Relaxed structures from a DFT study of Mn on Ag's site at the 1/2⟨110⟩ edge dislocation in Ag (Fm-3m)

They can include metastable forms and reference structures, such as a clean host or a free molecule. Learned potentials proposed many of the starting structures, and made any amorphous part.

The defect in the perfect supercell (Ag287Mn, net moment 4.2 μB), relaxed in PBEsol with the first 48 atoms held:
288
Lattice="22.9323 0 0 11.4661 21.0646 0 0 0 9.93" pbc="T T T"
Ag 5.733 7.022 0
Ag 8.6 7.022 0
Ag 11.466 7.022 0
Ag 14.333 7.022 0
Ag 10.033 2.341 0.828
Ag 18.633 9.362 0.828
Ag 21.499 9.362 0.828
Ag 24.366 9.362 0.828
Ag 21.499 16.384 0.828
Ag 8.6 4.681 1.655
Ag 11.466 4.681 1.655
Ag 20.066 11.703 1.655
Ag 22.932 11.703 1.655
Ag 10.033 0 2.483
Ag 7.166 7.022 2.483
Ag 10.033 7.022 2.483
Ag 12.899 7.022 2.483
Ag 21.499 14.043 2.483
Ag 17.199 9.362 3.31
Ag 20.066 9.362 3.31
Ag 22.932 9.362 3.31
Ag 25.799 9.362 3.31
Ag 10.033 4.681 4.138
Ag 21.499 11.703 4.138
Ag 5.733 7.022 4.965
Ag 8.6 7.022 4.965
Ag 11.466 7.022 4.965
Ag 14.333 7.022 4.965
Ag 10.033 2.341 5.793
Ag 18.633 9.362 5.793
Ag 21.499 9.362 5.793
Ag 24.366 9.362 5.793
Ag 21.499 16.384 5.793
Ag 8.6 4.681 6.62
Ag 11.466 4.681 6.62
Ag 20.066 11.703 6.62
Ag 22.932 11.703 6.62
Ag 10.033 0 7.448
Ag 7.166 7.022 7.448
Ag 10.033 7.022 7.448
Ag 12.899 7.022 7.448
Ag 21.499 14.043 7.448
Ag 17.199 9.362 8.275
Ag 20.066 9.362 8.275
Ag 22.932 9.362 8.275
Ag 25.799 9.362 8.275
Ag 10.033 4.681 9.103
Ag 21.499 11.703 9.103
Ag 8.599 0 0
Ag 11.467 0 0
Ag 14.335 -0.001 0
Ag 17.2 7.021 0
Ag 20.066 7.02 0.001
Ag 22.932 7.02 0.001
Ag 25.798 7.02 0
Ag 8.602 14.049 -0.001
Ag 17.199 14.044 0
Ag 20.066 14.044 0
Ag 22.933 14.044 0
Ag 25.799 14.044 0.001
Ag 28.666 14.044 -0.001
Ag 14.328 21.062 0.001
Ag 28.67 21.062 0.001
Ag 1.431 2.338 0.828
Ag 4.298 2.339 0.827
Ag 7.165 2.34 0.828
Ag 12.9 2.34 0.828
Ag 15.767 2.339 0.828
Ag 18.634 2.338 0.828
Ag 21.498 2.336 0.828
Ag 7.167 9.364 0.827
Ag 10.033 9.364 0.827
Ag 12.899 9.363 0.827
Ag 15.767 9.361 0.827
Ag 27.232 9.362 0.827
Ag 10.033 16.401 0.813
Ag 12.901 16.383 0.827
Ag 15.765 16.384 0.827
Ag 18.632 16.384 0.828
Ag 24.366 16.384 0.828
Ag 27.234 16.384 0.828
Ag 30.098 16.383 0.827
Ag 11.455 18.724 1.638
Ag 31.545 18.723 1.639
Ag 2.867 4.681 1.655
Ag 5.733 4.68 1.655
Ag 14.333 4.68 1.655
Ag 17.199 4.681 1.656
Ag 20.066 4.678 1.656
Ag 22.931 4.678 1.656
Ag 8.6 11.706 1.654
Ag 11.466 11.706 1.654
Ag 14.333 11.703 1.654
Ag 17.199 11.703 1.655
Ag 25.799 11.703 1.655
Ag 28.665 11.703 1.655
Ag 14.328 18.724 1.651
Ag 17.196 18.724 1.656
Ag 20.065 18.724 1.655
Ag 22.933 18.724 1.655
Ag 25.802 18.724 1.656
Ag 28.67 18.724 1.652
Ag 4.298 -0.001 2.482
Ag 7.165 0 2.482
Ag 12.901 0 2.483
Ag 15.767 -0.001 2.482
Ag 21.499 0 2.487
Ag 4.3 7.022 2.483
Ag 15.765 7.022 2.483
Ag 18.633 7.021 2.483
Ag 21.499 7.021 2.482
Ag 24.365 7.021 2.483
Ag 10.033 14.047 2.481
Ag 12.899 14.044 2.482
Ag 15.765 14.045 2.482
Ag 18.632 14.044 2.482
Ag 24.366 14.044 2.483
Ag 27.233 14.044 2.483
Ag 30.099 14.044 2.482
Ag 12.896 21.061 2.482
Ag 30.103 21.061 2.483
Ag 2.865 2.339 3.309
Ag 5.732 2.34 3.31
Ag 8.599 2.34 3.31
Ag 11.466 2.341 3.31
Ag 14.333 2.34 3.311
Ag 17.2 2.339 3.31
Ag 20.066 2.339 3.312
Ag 22.931 2.338 3.312
Ag 5.733 9.363 3.31
Ag 8.6 9.363 3.309
Ag 11.466 9.363 3.309
Ag 14.332 9.363 3.31
Ag 11.464 16.387 3.305
Ag 14.331 16.385 3.311
Ag 17.198 16.384 3.31
Ag 20.066 16.384 3.311
Ag 22.933 16.384 3.311
Ag 25.8 16.384 3.31
Ag 28.667 16.385 3.311
Ag 31.533 16.387 3.305
Ag 4.299 4.68 4.138
Ag 7.166 4.681 4.138
Ag 12.9 4.681 4.138
Ag 15.767 4.68 4.138
Ag 18.632 4.681 4.138
Ag 21.499 4.681 4.138
Ag 24.365 4.681 4.138
Ag 7.167 11.704 4.137
Ag 10.033 11.703 4.137
Ag 12.9 11.704 4.137
Ag 15.765 11.704 4.137
Ag 18.632 11.703 4.137
Ag 24.366 11.703 4.138
Ag 27.233 11.704 4.138
Ag 12.896 18.724 4.138
Ag 15.762 18.724 4.137
Ag 18.631 18.724 4.137
Ag 21.499 18.724 4.138
Ag 24.367 18.724 4.138
Ag 27.236 18.724 4.138
Ag 30.102 18.724 4.138
Ag 32.965 18.724 4.138
Ag 2.865 -0.001 4.964
Ag 5.732 0 4.965
Ag 8.599 0 4.965
Ag 11.466 0 4.965
Ag 14.334 0 4.966
Ag 17.201 -0.001 4.965
Ag 17.2 7.021 4.965
Ag 20.066 7.021 4.966
Ag 22.932 7.021 4.966
Ag 25.799 7.021 4.965
Ag 8.601 14.046 4.963
Ag 11.466 14.045 4.963
Ag 14.332 14.045 4.965
Ag 17.199 14.044 4.965
Ag 20.066 14.043 4.965
Ag 22.933 14.044 4.966
Ag 25.8 14.044 4.965
Ag 28.667 14.045 4.966
Ag 11.465 21.062 4.97
Ag 31.534 21.062 4.971
Ag 1.433 2.34 5.793
Ag 4.299 2.34 5.792
Ag 7.166 2.34 5.793
Ag 12.9 2.34 5.793
Ag 15.767 2.34 5.793
Ag 18.633 2.34 5.794
Ag 21.499 2.337 5.794
Ag 7.167 9.363 5.793
Ag 10.033 9.363 5.793
Ag 12.899 9.363 5.793
Ag 15.767 9.362 5.792
Ag 27.232 9.362 5.792
Ag 10.033 16.384 5.788
Ag 12.896 16.387 5.793
Ag 15.764 16.384 5.793
Ag 18.631 16.384 5.793
Ag 24.367 16.384 5.793
Ag 27.234 16.385 5.794
Ag 30.102 16.387 5.793
Ag 2.867 4.681 6.621
Ag 5.733 4.681 6.62
Ag 14.333 4.681 6.62
Ag 17.199 4.681 6.621
Ag 20.066 4.678 6.621
Ag 22.932 4.678 6.621
Ag 8.601 11.706 6.619
Ag 11.466 11.706 6.619
Ag 14.333 11.703 6.62
Ag 17.199 11.704 6.62
Ag 25.799 11.704 6.62
Ag 28.665 11.703 6.62
Ag 11.453 18.725 6.637
Ag 14.328 18.725 6.623
Ag 17.196 18.725 6.619
Ag 20.065 18.724 6.62
Ag 22.933 18.724 6.62
Ag 25.802 18.724 6.62
Ag 28.67 18.725 6.624
Ag 31.543 18.725 6.637
Ag 1.434 0.001 7.448
Ag 4.298 0 7.447
Ag 7.166 0 7.447
Ag 12.9 0 7.448
Ag 15.767 0 7.448
Ag 18.631 0.001 7.449
Ag 4.3 7.022 7.448
Ag 15.765 7.023 7.448
Ag 18.633 7.02 7.448
Ag 21.499 7.02 7.448
Ag 24.365 7.02 7.448
Ag 10.034 14.049 7.448
Ag 12.898 14.046 7.447
Ag 15.765 14.045 7.448
Ag 18.632 14.044 7.447
Ag 24.366 14.044 7.448
Ag 27.234 14.045 7.449
Ag 30.1 14.046 7.447
Ag 32.965 21.047 7.462
Ag 2.866 2.34 8.276
Ag 5.733 2.34 8.275
Ag 8.6 2.341 8.275
Ag 11.466 2.341 8.275
Ag 14.333 2.34 8.275
Ag 17.2 2.34 8.276
Ag 20.067 2.335 8.277
Ag 22.93 2.335 8.276
Ag 5.734 9.364 8.275
Ag 8.6 9.364 8.274
Ag 11.466 9.364 8.275
Ag 14.332 9.364 8.275
Ag 11.455 16.402 8.278
Ag 14.328 16.387 8.274
Ag 17.197 16.385 8.276
Ag 20.065 16.384 8.275
Ag 22.933 16.384 8.275
Ag 25.801 16.385 8.277
Ag 28.669 16.387 8.275
Ag 31.543 16.401 8.279
Ag 4.3 4.681 9.103
Ag 7.166 4.681 9.102
Ag 12.899 4.681 9.103
Ag 15.766 4.681 9.103
Ag 18.633 4.678 9.103
Ag 21.499 4.679 9.104
Ag 24.364 4.678 9.103
Ag 7.168 11.706 9.102
Ag 10.033 11.705 9.102
Ag 12.899 11.706 9.102
Ag 15.766 11.703 9.102
Ag 18.633 11.703 9.102
Ag 24.366 11.703 9.103
Ag 27.232 11.703 9.103
Ag 12.877 18.725 9.103
Ag 15.764 18.724 9.103
Ag 18.632 18.724 9.102
Ag 21.499 18.724 9.103
Ag 24.366 18.724 9.103
Ag 27.234 18.724 9.103
Ag 30.121 18.724 9.102
Mn 32.965 18.724 9.103
Ag 5.731 -0.001 9.929
Ag 11.465 14.049 9.929
Ag 14.332 14.044 9.929
Ag 11.455 21.048 9.926
Ag 31.543 21.047 9.927
